Calculated properties

MgSc₄ON₄ (No. 87) was studied in hybrid DFT (HSE06), where its computed direct band gap equals 2.38 eV.

Within hybrid DFT (HSE06), Fe₃Ga₅O₁₂ (No. 146) is found to have a computed direct band gap of 3.65 eV.

zinc blende AlP (No. 216) was studied in r2SCANh, where its computed direct band gap equals 4.44 eV and its D_calc equals 2.35 g/cm^3. Experiment gives it a smallest direct gap of 3.62 eV (zincblende, 300 K, excitonic gap, photoluminescence) and a density of 2.4 g/cm³ (cubic, 300 K).

Ba₃Zn₂O₅ (No. 64) was studied in DFT (r2SCAN), where its computed direct band gap equals 2.16 eV.